When W at the Bi position in Bi2Ge3O9 in P6_3/m, no. 176 (on 1 of 4 sublattice sites) is calculated with DFT (LDA), the calculated maximum bandgap in the neighbourhood of the Fermi energy is 2.149 eV and the calculated highest occupied to lowest unoccupied eigenvalue gap is 0.300 eV.
We ran vdW-DF-cx on a nanosheet of Pb5S2I6 in C2/m, no. 12 (2L) and found that its reciprocal of the direction-averaged inverse hole effective mass is 0.887 m_e.
We ran SevenNet-l3i5 (machine-learned potential) on CuCo2Mo in I4/mmm, no. 139 and found that its elastic stiffness coefficient c44 is 110.7 GPa, its Poisson's ratio (Voigt–Reuss–Hill average) is 0.354, its aggregate compressional wave velocity VP is 6.139 km s⁻¹, its transverse elastic wave velocity in the polycrystal is 2.915 km s⁻¹ and its θD from the mean sound velocity is 424.7 K.
When the (0001) surface plane of Rh3Ru in P6_3/mmc, no. 194 (d_slab = 8.6 Å) is calculated with GAM, the density of electronic states g(E) within roughly 0.2 eV on either side of the Fermi level is 1.704 states/eV per atom.
We ran SCAN on GaAgTeSe in I2_12_12_1, no. 24 (remark: doubtful: it includes the strain energy of another functional's geometry) and found that its alloy formation enthalpy from the P-4m2 parent compounds AgGaTe2 and AgGaSe2 is 7.914 meV atom⁻¹.
When Dy at the Lu position in pyrochlore lutetium stannate (on 1 of 8 sublattice sites) is calculated with hybrid DFT (HSE06) (remark: doubtful), the calculated maximum bandgap in the neighbourhood of the Fermi energy is 4.386 eV.
We ran rev-vdW-DF2 on a (110) film of SrCaAuAg (about 8 Å thick) and found that its E_vac − EF is 2.87 eV.
We ran hybrid DFT (HSE06) on In at the Ge position in CaB2GeO6 in R-3, no. 148 (on 1 of 4 sublattice sites) (remark: doubtful: it includes the strain energy of another functional's geometry) and found that its substitution energy is 3.42 eV.
When Ag2BiSbSe4 in Imma is calculated with PET-MAD-S 1.6 (machine-learned potential), the formation enthalpy is -0.27 eV atom⁻¹.
When neutral vanadium on the Ir site in AlIrV6 in Pm-3, no. 200 (32 atoms per supercell) is calculated with optB88-vdW, the density of electronic states g(E) within roughly 0.4 eV on either side of the Fermi level is 0.971 states/eV per atom.
We ran hybrid DFT (HSE06) on the (11-20) surface plane of MoNbTi in P3m1, no. 156 (d_slab = 8.9 Å) (remark: doubtful: it includes the strain energy of another functional's geometry) and found that its surface formation energy is 2.41 J/m2.
We ran DFT (r2SCAN) on Al2Mo2TaW3 in Pmm2, no. 25 and found that its average bond length from Ta to its 14 closest atoms is 2.903 angstrom.
When Cl at the O position in AlSr3O in Pm-3m, no. 221 (on 1 of 8 sublattice sites) is calculated with DFT (r2SCAN), the unit cell dimension a is 5.240 angstrom, the average distance from the impurity site to the 6 nearest atoms is 2.847 angstrom and the change in average atomic volume is 3.769 %.
When chromium diarsenide in C2/m, no. 12 is calculated with DFT (r2SCAN), the unit cell dimension a is 8.842 angstrom, the lattice parameter b is 3.200 angstrom, the c-axis lattice parameter is 7.399 angstrom, the crystal density is 7.398 g/cc, the average distance from each atom to its closest neighbor is 2.462 angstrom and the lattice angle β of the conventional cell is 120.1 °.
When the (100) surface plane of Zn5AuCa6 in Cmmm, no. 65 (d_slab = 7.7 Å) is calculated with BEEF-vdW (remark: doubtful: it includes the strain energy of another functional's geometry), the surface formation energy is 0.71 J/m2.
We ran LDA+U on a nanosheet of Ta2NiF12 in P-1, no. 2 (2L) and found that its largest local magnetic moment (spin contribution) is 1.781 Bohr magnetons.